DFT results

According to r²SCAN+rVV10, Ni2PtSe6 (R-3) has a density of electronic states g(E) within roughly 0.4 eV on either side of the Fermi level of 0.396 states/eV per atom and a NiSe2–PtSe2 mixing energy (P-3m1 endmembers as reference) of 8.610 meV per atom. According to DFT-PBEsol, NiPt2Pd (P4/mmm) has an elastic stiffness constant C12 of 151.6 GPa, an elastic stiffness constant C13 of 200.4 GPa, an elastic stiffness constant C33 of 303.1 GPa, an elastic stiffness constant C44 of 112.9 GPa, a maximum spin magnetic moment on a single atom of 0.824 μB and a polycrystalline Poisson's ratio ν (Hill average) of 0.338.